DFT results

amorphous SiO₂ with 4.1 OH/nm², reaction O-H* + Mo(PhEt)2 → O-Mo(PhEt)(PhEt·H)* (Mo(PhEt)2 = bis(ethylbenzene)molybdenum) at a full inhibitor layer of acetic acid (bound by AcOH + OH* → C2H3O2* + H2O; 3.4 per nm²), less one molecule per cell,, 1.45 nm² cell / r2SCAN+rVV10 (remark: an unconfirmed saddle; one patch of a glass that a learned potential made; the slab has a lower form) / reacting H···C separation at the transition state: 1.48 Å / reacting Mo···O separation at the transition state: 2.34 Å / reacting O···H separation at the transition state: 1.23 Å / reacting Mo···C separation at the transition state: 2.41 Å
InGaZnO₄ (amorphous, low density, 5.53 g/cm³), O atom (neighbours Ga at 1.85 Å (which has 4 O), Zn at 1.90 Å (5 O), Zn at 1.92 Å (3 O); 2.61 Å from the defect) at an O vacancy holding two H (charge +1; as two H on metals; the missing O was bonded to 1 Ga and 2 Zn; nearest metals Zn at 1.8 Å, Ga at 2.2 Å, Zn at 2.5 Å, Zn at 3.3 Å and Ga at 3.7 Å) / HSE06 on r2SCAN geometries (remark: a learned potential made the glass; the structure isn't a minimum in HSE06; this form is never the stable one in HSE06) / s-orbital spin population in the atom's PAW sphere: 0.004 electrons / p spin population ρ_p inside the atom's PAW sphere: 0.137 electrons